- C10H10FNO3S in P-1: HSE06 theoretical minimum vertical gap between the valence and conduction bands 2.94 eV, theoretical SOC-corrected band gap 2.85 eV